Calculated properties

dimanganese phosphide (space group P-62m), no spin; DFT (LDA); energy referenced to the solution from a ferromagnetic initial guess: -2.15 meV per Mn atom